Computed values

Within PBEsol, CuAuSn (I4mm, no. 107) is found to have a formation energy of -0.03 eV/atom.
Within MS2, Pd2AgZn (Fm-3m) (at 16 GPa) is found to have a volume of 13.6 Å³/atom.
Within GAM, AlB2-type BaGa₂ is found to have a lowest optical phonon at the zone centre (negative if imaginary) of 69.34 cm⁻¹.
SrAg2S2 (I4/mmm) was studied in PBEsol, where its lowest optical phonon at the zone centre (negative if imaginary) equals 33.60 cm⁻¹.
Within rVV10, Mg₂Ga₂S₅ (P-3m1, no. 164) is found to have a formation energy of -1.16 eV/atom.
Within GFN1-xTB (tight binding), hexagonal close-packed Ir (remark: without LO-TO splitting) is found to have a highest zone-center phonon frequency of 103 cm-1.
Within r2SCAN, NbAl (Cm, no. 8) is found to have a density of 5.944 g/cm³, a mean distance to the nearest neighbour of 2.775 Å, a lattice constant a of 9.631 Å, a lattice constant b of 3.699 Å, a lattice constant c of 5.901 Å and a β of the conventional cell of 107.1 °.
Zn3Ge5 (R-3m) was studied in r2SCAN, where its volume equals 18.1 Å³/atom.
Ti4RhCu3 (P4mm) was studied in LAK, where its density of states within about 0.2 eV of the Fermi level equals 0.639 states/eV per atom.
RbKAuAs (P21/m) was studied in MACE-MPA-0 (machine-learned potential) (remark: without LO-TO splitting), where its highest zone-center phonon frequency equals 201 cm-1.
orthorhombic BaSi2 (Pnma) (-3% uniaxial strain along [010]) was studied in PBEsol (remark: doubtful), where its mean electronic relative permittivity equals 14.25 and its long-wavelength refractive index (mean over directions) equals 3.775.
SnSi₃ (P-6m2, no. 187) (+1% uniaxial strain along [0001]) was studied in r2SCAN, where its density of states within about 0.2 eV of the Fermi level equals 0.098 states/eV per atom, its energy relative to the unstrained cell equals 1.203 meV/atom and its uniaxial stress, positive in tension equals 1.674 GPa.